Computed values

r2SCAN+D3(BJ) run on La3Al15Hf5O37 (Cc) (remark: doubtful: the cell isn't fully relaxed) finished: calculated band gap = 4.51 eV
PBEsol+DMFT run on MnRhPdGa (F-43m) finished: calculated band gap = 0.00 eV
mBEEF run on Ti3Au5 (P4/mmm) finished: calculated band gap = 0.00 eV
DFT (r2SCAN) run on Rb2AgF5 (P4/mmm), uniaxial strain ε = -0.5% along [100] finished: calculated band gap = 0.00 eV
DFT-PBEsol run on Rb4K8SbAsBi2 (Imm2), at 1 GPa (remark: doubtful: the gap is so narrow that the bands may be crossed or inverted) finished: calculated band gap = 0.07 eV
PBEsol+U run on niobium monoxide (P4/nmm), with the lattice vectors of VO finished: calculated band gap = 0.00 eV [experiment: unstrained NbO (phase not stated): band gap = 0 eV (a metal, no gap)]
HSE06+D3 run on LaF2I (R-3m), (0001)-plane biaxial strain: -1.5% finished: calculated band gap = 4.66 eV
hybrid DFT (HSE06) run on Ag2CoSiTe4 (I-4) (remark: not the ground state) finished: calculated band gap = 1.40 eV